Calculated properties

compound & space group & method & remark & highest Γ-point phonon frequency [cm-1] \\
\hline
orthorhombic PbCuTe$_{2}$O$_{7}$ & Pbcm & r²SCAN & has imaginary modes; without LO-TO splitting & 794 \\
GaZrF5 & P21/c & r²SCAN & without LO-TO splitting & 616 \\